DFT results

Formula  Case  Method  Remark  BDE(0 K) [eV]
gas-phase dissociation AlMe2(SH) → AlMe2 + SH  -  PBE0-D3(BJ)//ωB97X-D3(BJ)  not checked against measurements  4.09
gas-phase dissociation AsMe2(SMe) → AsMe(SMe) + CH3  -  CCSD(T)//ωB97X-D3(BJ)  not checked against measurements  2.57
gas-phase dissociation AlMe(NMe3) → AlMe + NMe3  -  r2SCAN-D4//ωB97X-D3(BJ)  not checked against measurements  0.61
gas-phase dissociation MoO2Cl2(NMe3) → MoO2Cl2 + NMe3  -  B2GP-PLYP-D3(BJ)//ωB97X-D3(BJ)  not checked against measurements  1.00
CFBr2I → CBr2I + F (gas phase)  -  CCSD(T)//ωB97X-D3(BJ)  not checked against measurements  4.33
CHF2CF2CHF2 → CHF2CF2 + CHF2 (gas phase)  parent molecule: 1,1,2,2,3,3-hexafluoropropane  B2GP-PLYP-D3(BJ)//ωB97X-D3(BJ)  not checked against measurements  3.83
gas-phase dissociation GaCl3(OMe2) → GaCl2(OMe2) + Cl  -  r2SCAN-D4//ωB97X-D3(BJ)  not checked against measurements  4.36
the gas-phase dissociation As(vinyl) → As + C2H3  -  B2GP-PLYP-D3(BJ)//ωB97X-D3(BJ)  not checked against measurements  2.83